Simulation summary

compound & case & theory & remark & ²⁵Mg isotropic hyperfine coupling constant [MHz] & b(²⁵Mg) = (A∥ − a)/2 [MHz] \\
\hline
rock-salt magnesium monoxide & point defect Hg$_\text{Mg}$, charge +1, spin 1/2, about D4h symmetry, nucleus: Mg with 6 O at 2.06 to 2.14 Å, 3.03 Å from the atom with the most spin, mean of 4 alike & PBEsol on HSE06 geometries & the isotropic part lacks core polarization & 0.94 & 0.08 \\